Calculated properties

When a Cu atom (in C5HCuF6O2; bonded to 2 O, and to O of the surface) of the adsorbed product of the step O-H* + Cu(hfac)2 → O-Cu(hfac)* + Hhfac on α-cristobalite SiO2(101) slab with single (Q3) silanols at a coverage of 4.9 nm⁻² (coverage = 0.61/nm2) is calculated with r2SCAN ΔSCF on r2SCAN+rVV10 geometries (remark: not checked against measurements; the product may have lower forms; less sure, as electrons probably drifted into a level that the hole pulls down; about the mean of a spin-split line; functionals disagree widely; less sure for a transition metal in a compound), the core-level Cu 2p3/2 binding-energy shift (relative to Cu bonded to 2 O and 2 C in gaseous Cu(hfac)(vtms)) is 0.05 eV and the final-state (screening) part of the Cu 2p3/2 shift (relative to Cu bonded to 2 O and 2 C in gaseous Cu(hfac)(vtms)) is -1.95 eV. We ran r2SCAN ΔSCF on r2SCAN+rVV10 geometries on a surface Cu atom (bonded to O; 1.1 Å below the adsorbate-free surface's top heavy atom; one of 4 alike) beside reacted SiHMe3 (split into C3H9Si (on O) and OH (with O from the slab, with no bond to the surface)) on clean Cu2O(111) (coverage = 0.81/nm2) (remark: its lab check passed, but had no case like this; another termination may be more stable; the surface is metastable, as it has a lower form; includes a rearrangement of the slab; other products may be lower; less sure for a transition metal in a compound) and found that its binding energy offset of the copper 2p3/2 photoemission peak from the substrate's own peak is 0.19 eV, its Cu 2p3/2 XPS shift due to initial-state effects, measured from the substrate's own peak is 0.10 eV and its final-state contribution to the Cu 2p3/2 core-level shift relative to the substrate peak is 0.09 eV.